wurtzite GaP in P63mc by r²SCAN → shear modulus G 57 GPa, Young's modulus 141 GPa; vs measured: GaP (F-43m): shear modulus = 56.5 GPa, Young's modulus = 142 GPa
Sn2O3 in R-3 by r2SCAN+rVV10 → density ρ 5.64 g/cm3, signed distance to the hull of all other phases (positive above) 85 meV/atom, cohesive energy 4.77 eV per atom
Ba2Ca2Al15 in R-3m by GGA-PBEsol → density ρ 3.22 g/cm3, DOS at EF 0.54 per eV per atom
VY3O6 in No. 148 by r2SCAN+U → compression modulus 159 GPa
Th6Mn23-type Y6Fe23 in Fm-3m, (100) surface by r²SCAN (remark: on the Fe side of (100), next to Fe) → r2SCAN dissociative adsorption energy of CH4 (adjacent fragments) -0.20 eV
ThSi2-type yttrium disilicide in No. 141 by r²SCAN → average energy of a set of vacancies 0.09 eV
IrTa8(301) surface in No. 139 by r²SCAN → vacuum work function 4.71 eV
Ag5RbSe3 in No. 125 by r²SCAN → shear modulus G 11 GPa, Young's modulus 31 GPa
monosodium phosphoramidate in No. 173 by r²SCAN → compression modulus 44 GPa
In4Bi2Te9(101) surface in No. 11 by r2SCAN+rVV10 → EA (semi-local DFT) 4.09 eV, ionization energy (IE) calculated with a semilocal XC functional 4.73 eV
Co11Mn4Ge5 in No. 166 by r²SCAN → ΔEf -0.23 eV per atom
In5P3S3 in No. 8 by r2SCAN+rVV10 → compression modulus 44 GPa
Pd13Ga2 in C2/m by r²SCAN → ΔEf -0.26 eV per atom
GaPt4Fe3 in No. 123 by r²SCAN → density ρ 14.97 g/cm3, signed distance to the hull of all other phases (positive above) 24 meV/atom, cohesive energy 5.35 eV per atom, DOS at EF 0.48 per eV per atom
Ti2ReIn in P4/mmm by r²SCAN → ΔEf -0.42 eV per atom
Fe9Nb2Zr(10-17) surface in No. 166 by r²SCAN → surface energy γ 2.48 J/m^2